First-principles data

## GaAl in Pm3̄m, #221
MACE-MPA-0 (machine-learned potential) results
heat of formation: 0.07 eV per atom

## InGaSb₂ in P3m1, #156, -3% uniaxial strain along [11-20], other dimensions held
DFT-HSE06 results
remark: doubtful: the step to a band edge, which was taken from another method's bands, may not hold here
calculated energy gap: 0.00 eV
expt.: unstrained Ga0.5In0.5Sb (alloy, F-43m): band gap = 0.34 eV

## Ba₂Ni₃F₁₀ in C2/m, #12
DFT-r2SCAN results
calculated E_g sampled on the k-grid (possibly larger than the full-zone gap, set to 0 when less than 0.1 eV): 3.17 eV

## TaNbC2 in P-6m2
DFT (LDA) results
average volume per atom: 12.7 A^3/atom

## Cr2MoN3 in P-62m, P-62m order with 42% unlike pairs
DFT-PBE results
remark: doubtful
crystal density: 7.499 g/cc
avg. NN distance r_NN: 2.067 Å
lattice parameter along the a axis: 4.806 Å
unit cell dimension c: 5.357 Å

## WTiSSe₃ in P3m1, #156
r2SCAN+D3(BJ) results
calculated energy gap: 0.00 eV

## CuI, sheet
GFN1-xTB (tight binding) results
minimum optical phonon frequency ω_min at the Γ point (imaginary modes negative): 22.55 cm⁻¹

## VWN2 in P-3m1
MACE-MPA-0 (machine-learned potential) results
minimum optical phonon frequency ω_min at the Γ point (imaginary modes negative): 124.3 cm⁻¹

## In₂GaP₃ in P3m1, #156
B3PW91 results
calculated direct band gap: 1.674 eV

## NaBi₂ in Fd3̄m, #227
PET-OMat-S (machine-learned potential) results
compression modulus: 32 GPa

## Sr₂ZrHfO₆ in Amm2, #38
SCAN results
calculated energy gap: 4.14 eV

## WMoO6, sheet
DFT-PBEsol results
remark: doubtful
ionization potential: 8.17 eV